Calculated properties

1. K4 N6 O12 Ru1 (space group R-3), neutral potassium vacancy (site 2 of 2), pure-element reservoirs, 46-atom supercell: r2SCAN+D3(BJ) formation energy E_f 4.94 eV
2. titanium tungsten molybdenum telluride (Ti2WMoTe8) (space group P-6m2), neutral tellurium vacancy (site 1 of 4), pure-element reservoirs, 48-atom supercell: vdW-DF-cx (remark: doubtful: it includes the strain energy of another functional's geometry) formation energy E_f 1.30 eV
3. intermetallic Y5PdCu4 (space group P4/mmm), neutral yttrium vacancy (site 3 of 3), pure-element reservoirs, 40-atom supercell: N12 (remark: doubtful: it includes the strain energy of another functional's geometry) formation energy E_f 2.70 eV
4. layered LiMoO2 (space group R-3m), neutral Li vacancy, 28-atom cell, from the pure elements: TM (remark: doubtful: it includes the strain energy of another functional's geometry) formation energy E_f 2.37 eV
5. Ag1 Cu1 Ge1 Hg1 Se4 (space group I-4), neutral selenium vacancy, pure-element reservoirs, 32-atom supercell: r2SCAN formation energy E_f 1.67 eV
6. intermetallic YZn2Ga2 (space group P4/nmm), neutral antisite gallium on the zinc sublattice (4-fold site), pure-element reservoirs, 30-atom supercell: vdW-DF2 (remark: doubtful: it includes the strain energy of another functional's geometry) formation energy E_f 0.49 eV
7. YPtAs (space group P63/mmc), neutral As interstitial, 36-atom cell, from the pure elements: rev-vdW-DF2 (remark: doubtful: it includes the strain energy of another functional's geometry) formation energy E_f 1.12 eV
8. LaYTiO5 (space group P1), neutral Ti-on-La antisite, 32-atom cell, from the pure elements: r2SCAN+rVV10 formation energy E_f 1.53 eV
9. ordered PbS0.5Se0.5 (space group P4/mmm), neutral sulfur vacancy, pure-element reservoirs, 32-atom supercell: PBEsol formation energy E_f 2.14 eV
10. BaPbF6 (space group R-3m), neutral H interstitial, 24-atom cell, from the pure elements: PBEsol+D3 (remark: doubtful: it includes the strain energy of another functional's geometry) formation energy E_f -1.04 eV
11. titanium nitride (Ti3N) (space group P6_322), neutral titanium self-interstitial, N-rich limit, 24-atom supercell: HSE06 (remark: doubtful: it includes the strain energy of another functional's geometry) formation energy E_f 5.47 eV
12. copper nickel tin antimonide (CuNi3Sn2Sb) (space group Cm), neutral antisite nickel on the tin sublattice (6-fold site), pure-element reservoirs, 35-atom supercell: vdW-DF2 (remark: doubtful: it includes the strain energy of another functional's geometry) formation energy E_f -0.08 eV